Computed values

| Compound | Symmetry | System | Functional | Remark | Direct nonradiative multiphonon electron capture cross section at T = 300 K, initial charge state -1 [cm²] |
|---|---|---|---|---|---|
| alpha-quartz SiO2 | P3221 | N on O's site next to interstitial Li, net spin 1 μB at charge -1 and 0 μB at charge -2, in a metastable form at charge -2 | HISS + one-dimensional multiphonon theory with HSE06 coupling | one charge is never the lowest (negative U); a lower electronic state was found; the pair isn't bound at some charges; the repulsion is overstated; such values missed their lab check badly, and real capture can be far faster | 8.8e-24 |